Simulation summary

- B diffusion into the Cu(100) surface, 1.7 B/nm², most stable site at depth ≤ 2.15 Å → most stable site at 2.15–4.3 Å depth: BEEF-vdW + harmonic transition-state theory on rescaled rev-vdW-DF2 geometries and vibrations (remark: not checked against measurements; a host atom moved far off its site; metastable, as a structure with a displaced host atom lies lower; a whole plane shifted sideways, so it may depend on the slab's size) log₁₀[k(200 °C)/s⁻¹] 4.9, log₁₀[k(300 °C)/s⁻¹] 6.3, log₁₀[k(400 °C)/s⁻¹] 7.3
- MgO, defect pair of Sc on the Mg site and Ga on the Mg site, ground-state structure at each charge state q: r2SCAN meta-GGA (remark: not checked against measurements) (0/-) level relative to the valence band maximum 5.67 eV, rate of change with pressure of E$_{T}$ − E$_{V}$ for the (0/-1) level 26 meV/GPa, ∂(E$_{CBM}$ − ε(0/-1))/∂P 36 meV/GPa
- reaction of [MoO$_{2}$(C$_{6}$H$_{5}$O$_{2}$)$_{2}$] with H$_{2}$O in water to give [MoO$_{2}$(C$_{6}$H$_{4}$O$_{2}$)(C$_{6}$H$_{5}$O$_{2}$)(H$_{2}$O)]⁻ and H⁺, ligand, in any protonation state: catecholate: LC-ωPBE-D3(BJ)/SMD//B3LYP-D4 with no outer waters and a literature proton hydration energy (remark: the same calculation in ωB97M-V/SMD missed its lab check; the method's mean absolute error on like measurements is 4.1 log units) negative base-10 logarithm of the acid dissociation constant at 25 °C 1.9
- MoO$_{2}$* dissociation to MoO* + O* over Si-precovered, Si-terminated Mo$_{3}$Si(110) (14.8 adatoms/nm²), supercell area of 1.35 nm²: optB88-vdW//rev-vdW-DF2 (remark: the same calculation in rev-vdW-DF2 missed its lab check on clean surfaces' barriers; the surface itself rearranges; a ligand has nearly left the adsorbed molecule; the layer has a lower arrangement that the search missed; the saddle has no imaginary mode on a rigid slab; a lower path, on which other bonds change too, may exist; the barrier may be too low, as DFT didn't follow the whole path) activation energy from the adsorbed reactant 0.36 eV